{"formula": "Sr6Bi2AsI3", "sg": "C2/m", "xc": "r2SCAN+rVV10", "mean Sr Bader volume [Å³]": 21.9, "mean Bi Bader volume [Å³]": 59.0, "mean As Bader volume [Å³]": 48.3, "mean I Bader volume [Å³]": 55.6}
{"formula": "ZnGa4Bi", "sg": "C2/m", "xc": "r²SCAN", "mean Zn Bader volume [Å³]": 16.2, "mean Ga Bader volume [Å³]": 20.0, "mean Bi Bader volume [Å³]": 33.2}
{"formula": "Zr3Fe", "sg": "Immm", "xc": "r²SCAN", "mean Zr Bader volume [Å³]": 19.3, "mean Fe Bader volume [Å³]": 22.1}
{"formula": "Ru3PdGa4", "sg": "Pmmm", "xc": "r²SCAN", "mean Ru Bader volume [Å³]": 16.4, "mean Pd Bader volume [Å³]": 16.0, "mean Ga Bader volume [Å³]": 11.0}
{"formula": "Ta4NbW4", "sg": "I4/mmm", "xc": "r²SCAN", "mean Ta Bader volume [Å³]": 16.0, "mean Nb Bader volume [Å³]": 15.8, "mean W Bader volume [Å³]": 18.1}
{"formula": "Y6Si2AsSe3", "sg": "C2/m", "xc": "r²SCAN", "mean Y Bader volume [Å³]": 16.0, "mean Si Bader volume [Å³]": 34.1, "mean As Bader volume [Å³]": 33.4, "mean Se Bader volume [Å³]": 33.1}
{"formula": "BaCdAs2O7", "sg": "P-1", "xc": "r²SCAN", "mean Ba Bader volume [Å³]": 23.9, "mean Cd Bader volume [Å³]": 14.7, "mean As Bader volume [Å³]": 7.8, "mean O Bader volume [Å³]": 15.3}
{"formula": "K4MnMo3O12", "sg": "P-1", "xc": "r2SCAN+U", "mean K Bader volume [Å³]": 20.4, "mean Mn Bader volume [Å³]": 10.6, "mean Mo Bader volume [Å³]": 11.2, "mean O Bader volume [Å³]": 18.9}
{"formula": "WNi12Zn3", "sg": "P4/mmm", "xc": "r²SCAN", "mean W Bader volume [Å³]": 13.0, "mean Ni Bader volume [Å³]": 11.1, "mean Zn Bader volume [Å³]": 10.5}
{"formula": "Cs2RbTl3I6", "sg": "C2/m", "xc": "r2SCAN+rVV10", "mean Cs Bader volume [Å³]": 41.1, "mean Rb Bader volume [Å³]": 31.3, "mean Tl Bader volume [Å³]": 35.0, "mean I Bader volume [Å³]": 57.4}
{"formula": "KNaZnO2", "sg": "C2/c", "xc": "r²SCAN", "mean K Bader volume [Å³]": 19.7, "mean Na Bader volume [Å³]": 8.2, "mean Zn Bader volume [Å³]": 11.6, "mean O Bader volume [Å³]": 17.6}
{"formula": "La2Pd3Ga", "sg": "Fmmm", "xc": "r²SCAN", "mean La Bader volume [Å³]": 22.1, "mean Pd Bader volume [Å³]": 24.4, "mean Ga Bader volume [Å³]": 18.9}
{"formula": "Mn3Ge", "sg": "I4mm", "xc": "r²SCAN", "mean Mn Bader volume [Å³]": 12.5, "mean Ge Bader volume [Å³]": 17.7}
{"formula": "Ba2ZnPN", "sg": "P21/m", "xc": "r2SCAN+rVV10", "mean Ba Bader volume [Å³]": 27.4, "mean Zn Bader volume [Å³]": 15.9, "mean P Bader volume [Å³]": 34.6, "mean N Bader volume [Å³]": 18.0}
{"formula": "K2CeUN4", "sg": "P2/m", "xc": "r²SCAN", "mean K Bader volume [Å³]": 20.0, "mean Ce Bader volume [Å³]": 17.5, "mean U Bader volume [Å³]": 16.1, "mean N Bader volume [Å³]": 16.5}
{"formula": "IrF4", "sg": "Fdd2", "xc": "r²SCAN", "mean Ir Bader volume [Å³]": 12.2, "mean F Bader volume [Å³]": 13.0}
{"formula": "Cs6Au3Br2Cl", "sg": "C2/m", "xc": "r2SCAN+rVV10", "mean Cs Bader volume [Å³]": 40.3, "mean Au Bader volume [Å³]": 51.0, "mean Br Bader volume [Å³]": 47.8, "mean Cl Bader volume [Å³]": 40.5}
{"formula": "Zr2Ir3Sn2", "sg": "R3m", "xc": "r²SCAN", "mean Zr Bader volume [Å³]": 13.4, "mean Ir Bader volume [Å³]": 22.8, "mean Sn Bader volume [Å³]": 19.0}
{"formula": "CaTl3", "sg": "Pm-3m", "xc": "r²SCAN", "mean Ca Bader volume [Å³]": 15.4, "mean Tl Bader volume [Å³]": 32.3}
{"formula": "KNaPdCl6", "sg": "P312", "xc": "r2SCAN+rVV10", "mean K Bader volume [Å³]": 21.7, "mean Na Bader volume [Å³]": 8.9, "mean Pd Bader volume [Å³]": 12.6, "mean Cl Bader volume [Å³]": 32.7}
{"formula": "MnCrO3", "sg": "P-1", "xc": "r2SCAN+U", "mean Mn Bader volume [Å³]": 8.0, "mean Cr Bader volume [Å³]": 7.7, "mean O Bader volume [Å³]": 11.5}
{"formula": "Na4Au2BiSb", "sg": "Amm2", "xc": "r2SCAN+rVV10", "mean Na Bader volume [Å³]": 10.5, "mean Au Bader volume [Å³]": 34.1, "mean Bi Bader volume [Å³]": 48.2, "mean Sb Bader volume [Å³]": 46.2}
{"formula": "NbGe2", "sg": "Fddd", "xc": "r²SCAN", "mean Nb Bader volume [Å³]": 14.8, "mean Ge Bader volume [Å³]": 17.1}
{"formula": "Ca(H2PO4)2·H2O", "sg": "P-1", "xc": "r2SCAN+rVV10", "mean Ca Bader volume [Å³]": 11.6, "mean H Bader volume [Å³]": 1.5, "mean P Bader volume [Å³]": 2.8, "mean O Bader volume [Å³]": 16.8}
{"formula": "SrBiO3", "sg": "C2/c", "xc": "r²SCAN", "mean Sr Bader volume [Å³]": 17.4, "mean Bi Bader volume [Å³]": 15.0, "mean O Bader volume [Å³]": 15.2}
{"formula": "CuMg30MnO32", "sg": "P4/mmm", "xc": "r2SCAN+U", "mean Cu Bader volume [Å³]": 9.0, "mean Mg Bader volume [Å³]": 4.5, "mean Mn Bader volume [Å³]": 8.8, "mean O Bader volume [Å³]": 14.0}
{"formula": "Na2Se2", "sg": "P63/mmc", "xc": "r2SCAN+rVV10", "mean Na Bader volume [Å³]": 9.7, "mean Se Bader volume [Å³]": 39.7}
{"formula": "AuSn6Se3S2", "sg": "C2/m", "xc": "r2SCAN+rVV10", "mean Au Bader volume [Å³]": 26.6, "mean Sn Bader volume [Å³]": 22.0, "mean Se Bader volume [Å³]": 28.7, "mean S Bader volume [Å³]": 25.6}
{"formula": "SrCa7Co6Fe2O24", "sg": "Amm2", "xc": "r2SCAN+U", "mean Sr Bader volume [Å³]": 14.5, "mean Ca Bader volume [Å³]": 11.3, "mean Co Bader volume [Å³]": 6.9, "mean Fe Bader volume [Å³]": 6.4, "mean O Bader volume [Å³]": 11.7}
{"formula": "Er6Cu16Al7", "sg": "Fm-3m", "xc": "r²SCAN", "mean Er Bader volume [Å³]": 17.0, "mean Cu Bader volume [Å³]": 17.2, "mean Al Bader volume [Å³]": 10.2}
{"formula": "CuZnF5", "sg": "P21/c", "xc": "r²SCAN", "mean Cu Bader volume [Å³]": 6.9, "mean Zn Bader volume [Å³]": 9.0, "mean F Bader volume [Å³]": 12.9}
{"formula": "V2NiGe", "sg": "P4/mmm", "xc": "r²SCAN", "mean V Bader volume [Å³]": 10.7, "mean Ni Bader volume [Å³]": 13.5, "mean Ge Bader volume [Å³]": 16.3}